DFT results

Calculations on a Co_Al center in cubic Ga3AlP4 (space group #215) (alloy with ordered site occupancies) with DFT (r2SCAN) yield a nearest-neighbour distance dNN of Co (neighbour: P), charge +1 of 2.20 angstrom, a displacement of Co from the lattice site in charge state +1 of 0.05 angstrom, a nearest-neighbour distance dNN of Co (neighbour: P), charge 0 of 2.24 angstrom, a displacement of Co from the lattice site in charge state 0 of 0.00 angstrom, a nearest-neighbour distance dNN of Co (neighbour: P), charge -1 of 2.27 angstrom and a displacement of Co from the lattice site in charge state -1 of 0.00 angstrom.